DFT results

* ZrCu<sub>4</sub>Si<sub>2</sub> (211) (P4<sub>2</sub>/mnm): RPBE (remark: on (211), with the saddle 0.05 eV below the gas) DFT-RPBE H<sub>2</sub>O dissociation barrier starting from the gas-phase molecule 0.00 eV
* aluminate sodalite Ca<sub>4</sub>Al<sub>6</sub>O<sub>12</sub>Te: r²SCAN bulk modulus K 93 GPa
* Y2Te3 (Fddd): r2SCAN+rVV10 (remark: another defect is cheaper) energy cost of the most favourable interchange of two atoms of different species 6.21 eV
* Ni<sub>2</sub>PdTe<sub>4</sub> (Fd-3m): PBEsol rigidity modulus 23 GPa, Young's modulus 63 GPa